{"compound": "clean Mo(110) surface", "system": "reaction MoO2Cl2 → MoO2Cl2* (between the inhibitors) at a full inhibitor layer of butanal (bound by butanal → C4H7O* + ½ H2; 5.9 per nm²), 1.54 nm² surface unit cell", "method": "optB88-vdW//r2SCAN+rVV10", "remark": "not checked against measurements; the adsorbed precursor is ionized, so this holds only at about one per cell; the top may be a constrained point on the way into the layer", "surface reaction barrier starting from the adsorbed state [eV]": 1.33}
{"compound": "H-transfer step from adsorbed CH2OH to the Ru(10-15) surface, CH2OH* → CHOH* + H*", "method": "rev-vdW-DF2", "remark": "this method missed its lab check", "ETS − EIS, with the adsorbed reactant as initial state [eV]": 0.47}